Computed values

Crystal, System, Method, Remark, Surface-normal component of the infrared intensity per cell [km/mol]
(101) surface of α-cristobalite SiO₂ with 4.9 Q³ silanols/nm², "band of the bend of OH bonded to Si (mixed with the Si-O stretch of OH bonded to Si; the lower in wavenumber of 2 such; one mode per cell) at the reacting site after the step Hf-O-H* + SiCl4 → Hf-O-SiCl3* + HCl (earlier: HfCl4 binds at O-H and loses Cl as HCl, then H2O replaces the grafted group's Cl with OH, releasing HCl (three times)), 1.6 nm² cell", rev-vdW-DF2, not checked against measurements; the product may have lower forms, 38
Si(001)-(2×1):H surface (termination intact outside the sites involved), "band of the rock of SiH3 bonded to Ge (2 modes per cell) at the reacting site after the step SiH4(g) → SiH3* + H* (at the two atoms of one dimer (bare Si and bare Ge)), 2.4 nm² cell", rev-vdW-DF2, not checked against measurements; the product may have lower forms, 1.0